Simulation summary

InMe3 adsorbed on α-cristobalite SiO2(101) with 4.9 OCH3 per nm², adsorbed without dissociation, 0.61/nm² by HSE06-D3//r2SCAN+rVV10 (remark: not checked against measurements; at best metastable, as a reacted form is lower in r2SCAN+rVV10) -> adsorption energy (negative if bound) -0.71 eV
monoclinic HfO2, W_i, spin magnetic moments of 0 and 1 μB in charge states +4 and +3, respectively by HISS (remark: the spin is unsure; a lower electronic state was found; an unsure charge correction; the host also self-traps holes; such values missed their lab check) -> vertical emission energy if radiative (hole capture at charge +3) 1.84 eV, vertical photoionization energy (hole release from charge +4) 3.93 eV
Pca2_1 ZrO2 (100) slab in vacuum (6 cation layers), polar axis c, 1×2 cell, bare, 2 Sm for Zr and 1 O vacancy per 51 Å² cell, dopants in the middle layers by PBEsol on r2SCAN+rVV10 geometries (remark: not checked against measurements; the doped film is only metastable; includes a rearrangement of a face) -> solution energy (taking up bixbyite Sm2O3 and giving off monoclinic ZrO2) 0.625 eV per Sm, magnitude of the change on doping in the vacuum-level step 0.33 eV
formation of Si(CH2)(CH3)3 and OH from Si(CH3)4 and a free O atom via gas-phase abstraction by ωB97X-D3(BJ) -> C-H distance (reacting bond in the first reactant) 1.10 Å, C-H Mayer bond order (reacting bond in the first reactant) 0.93, Hirshfeld charge on the C at the reaction site in the first reactant -0.24 e